{"formula": "ionization equilibrium [Ni(C3H3O4)(H2O)4]⁺ ⇌ H⁺ + [Ni(C3H2O4)(H2O)4] in aqueous media", "case": "ligand, in any protonation state: malonate", "xc": "r²SCAN-D4/SMD//B3LYP-D4 with 12 explicit outer waters", "remark": "the same calculation in ωB97M-V/SMD missed its lab check; the method's mean absolute error on like measurements is 2.6 log units", "ionisation constant pKa at 25 °C": 2.2}
{"formula": "a rearranged form of fluorinated monoclinic HfO2(-111), with F, after replacing 2.3 O per nm² by 2 F each", "case": "1.31 nm² cell", "xc": "HSE06//r²SCAN+rVV10", "remark": "a rebuilt layer, which a real surface needn't reach", "VBM of the upper half of the slab vs. vacuum [eV]": -10.09, "E_LUMO − E_vac for the upper half of the slab [eV]": -3.30}
{"formula": "bare Mo(110)", "case": "reaction SiH2(NEt2)2 → SiH(NEt2)2* + H* (SiH2(NEt2)2 = bis(diethylamino)silane) at a full inhibitor layer of (dimethylamino)trimethylsilane (bound by SiMe3(NMe2) → SiC5H14N* + ½ H2; 2.0 per nm²), 1.54 nm² cell", "xc": "r²SCAN+rVV10", "remark": "the inhibitors move aside, over an unknown barrier", "reacting Si-H distance at the transition state [Å]": 2.07, "reacting Si-Mo distance at the transition state [Å]": 2.50, "reacting H-Mo distance at the transition state [Å]": 3.20}
{"formula": "transition state for SiCl3(CH2CH2CH3) + Si(O)(OSiH3)3 → SiCl3(CH2CHCH3) + Si(OH)(OSiH3)3 in the gas phase", "case": "doublet path; second reactant: a molecular model of a non-bridging oxygen, which is an Si-O radical; surface modeled: silica", "xc": "ωB97X-D3(BJ)", "imag. freq. (abs. value) [cm-1]": 176, "Hirshfeld fragment charge (first reactant) [e]": 0.16, "summed atomic spin populations Σρ_spin of the reactant 1 fragment": 0.23}
{"formula": "the reaction Sc(Me-amd)Cp2(g) + 3 Al(C2H5)3(g) → Al3Sc(s) + 12/5 CpH(g) + 9 C2H4(g) + 2 HCN(g) + 29/5 H2(g)", "case": "Me-amd: N,N'-dimethylacetamidinate", "xc": "RPBE//rev-vdW-DF2", "remark": "this method missed its lab check, putting depositions too far uphill", "electronic energy change of the reaction, ΔE [eV]": 12.11, "Gibbs free energy of reaction at 200 °C and 1 bar partial pressure of each gas [eV]": 0.69, "Gibbs free energy of reaction at 300 °C and 1 bar partial pressure of each gas [eV]": -1.30, "Gibbs free energy of reaction at 400 °C and 1 bar partial pressure of each gas [eV]": -3.28}
{"formula": "heavily aluminum-doped Si3Ge (P-4m2) with 12.5% germanium-site substitution (1.5×10²¹ cm⁻³)", "case": "ordered alloy, neutral dopants in a periodic supercell, undoped r2SCAN lattice parameters, without SOC", "xc": "r2SCAN", "remark": "the same calculation in HSE06 missed its lab check", "theoretical band-gap change ΔE_g for jellium hole doping of the pure host to the same carrier concentration [eV]": 0.032, "m*_h,opt of the undoped host at matched carrier density with jellium compensation [m₀]": 0.376, "unscreened ħω_p (undoped host, same hole concentration in jellium) [eV]": 2.35}
{"formula": "Si0.5Ge0.5(100)-(2×1), with one H on each dimer atom versus amorphous SiO2 with 4.1 OH per nm²", "case": "initial uptake of tricarbonyl(trimethylenemethane)ruthenium after the inhibitor (dimethylamino)trimethylsilane (100 Pa; a layer with a one-molecule gap in each cell wherever it stays), precursor at 10 Pa", "xc": "transition-state theory on rev-vdW-DF2//r²SCAN+rVV10 (no better than guessing on published processes)", "remark": "this method missed its lab check on sticking probabilities; first steps on ideal surfaces, not a film's selectivity; one patch of a glass that a learned potential made; the limits are for a further step that takes 1 s or no time; the reference surface relaxed to a lower form; the slab has a lower form; this approach missed its lab check on selectivity; uptake on H-terminated SiGe is rough; uptake on SiO2 is rough", "lower-bound Δlog₁₀(uptake rate) at 250 °C (H-terminated SiGe minus SiO2)": 1.8, "log10 relative uptake rate on H-terminated SiGe vs. SiO2 at 250 °C (upper limit)": 4.3}
{"formula": "amorphous indium zinc oxide with an atomic In:Zn ratio of 2:1", "case": "O atom (neighbours In at 2.12 Å (which has 5 O), In at 2.16 Å (6 O), In at 2.18 Å (5 O), In at 2.24 Å (5 O)), pristine structure from quench run 2", "xc": "LAK ΔSCF on r²SCAN geometries", "remark": "not checked against measurements; a learned potential made the glass", "core-electron binding energy shift ΔCEBE of O 1s from the O mean in the defect-free film [eV]": 0.24}